Simulation summary

- In2Ga3Al3As8 (space group R3m), C substituting for As (site 5 of 8), 4.17% C: HSE06 hybrid DFT calculated gap between filled and empty levels 0.000 eV
- CoCu2Al4 (space group R-3m), Al_Cu^{0}, 28-atom cell, chemical potentials of the pure elements: MACE-MPA-0 (machine-learned potential) formation energy 0.24 eV
- Ni3In4 (space group C2/m): MACE-MPA-0 (machine-learned potential) volume 18.5 Å³ per atom
- Cs2Ni3S4 (space group Fmmm), (110) surface, 5.0 Å film: r2SCAN+rVV10 largest spin moment on one atom 0.809 μB